{"compound": "solid In2(C7H13N2)2(Me)4 (C7H13N2 has SMILES CC(C)[N-]C1=NCCC1)", "system": "molecular crystal, space group P21/c, 2 formula units per primitive cell, hypothetical packing copied from the Al analogue", "method": "rev-vdW-DF2", "remark": "the real compound may be bridged, and far less volatile", "In-N bond length (avg.) [Å]": 2.222, "In-C bond length (avg.) [Å]": 2.192, "smallest intermolecular H–H separation [Å]": 2.26, "shortest intermolecular C···H distance [Å]": 2.85, "smallest intermolecular C–C separation [Å]": 3.62, "shortest intermolecular In···C distance [Å]": 4.37}